Simulation summary

Q: What does GGA-PBEsol give for F4O8Sb3Ta (Fmmm)?
A: The formation energy is -1.77 eV/atom.